DFT-r2SCAN predicts that Al$_4$RhCoIr [No. 38] has an a-axis lattice constant of 4.146 angstrom, a b-axis length of 5.696 angstrom, a lattice parameter c of 8.359 angstrom, a ρ of 7.771 g/cm3, a mean nearest-neighbor separation of 2.510 angstrom and a shortest Al–X distance (X in the first shell) of 2.495 angstrom.
DFT-r2SCAN gives CuRu$_9$Fe$_2$ [No. 123] (-0.75% biaxial strain parallel to (001)) (remark: doubtful) a D(E) averaged from about 0.4 eV below to about 0.4 eV above E$_F$ of 0.999 states/eV per atom, a spin polarization near E$_F$ of -4.75 %, a largest atomic spin magnetic moment of 2.652 μ_B, a strain-induced change in total energy of 2.034 meV atom⁻¹ and a half-trace of the in-plane stress tensor (compression negative) of -2.973 GPa.
DFT-PBEsol gives Pt$_3$Cu$_3$Rh$_2$ [No. 21] a D(E) averaged from about 0.2 eV below to about 0.2 eV above E$_F$ of 1.229 states/eV per atom, a G$_{Hill}$ of 83.23 GPa, a Hill-averaged Young's modulus of 224.1 GPa, a VRH Poisson's ratio of 0.346, a longitudinal sound velocity v$_l$ (polycrystalline) of 4.823 km s⁻¹ and a polycrystalline shear wave velocity of 2.341 km s⁻¹.
DFT-r2SCAN predicts that Ni$_2$Au$_7$ [No. 162] (-1.5% [1$\bar{1}$00] uniaxial strain) has an atomic volume of 16 A^3/atom.
DFT-PBEsol predicts that CuFeBi [P4/nmm] has a C$_{13}$ of 64.14 GPa, a C$_{33}$ of 113.0 GPa, a C$_{44}$ of 44.53 GPa, a largest atomic spin magnetic moment of 2.468 μ_B, an element-resolved orbital moment for the most magnetic element of 0.116 μ_B and a VRH Poisson's ratio of 0.309.
DFT-r2SCAN gives Al$_6$Zn$_4$TiHf [No. 121] a D(E) averaged from about 0.4 eV below to about 0.4 eV above E$_F$ of 0.394 states/eV per atom.
DFT-PBEsol gives CrCu$_2$K$_2$Te$_4$ [No. 12] a D(E) averaged from about 0.2 eV below to about 0.2 eV above E$_F$ of 0.297 states/eV per atom, a spin polarization near E$_F$ of 15.69 % and a largest atomic spin magnetic moment of 3.038 μ_B.
DFT-r2SCAN gives CrCs$_2$F$_5$ [No. 123] (constrained to the Cs$_2$MoF$_5$ lattice) (remark: doubtful) a calculated band gap E$_g$ of 2.2 eV.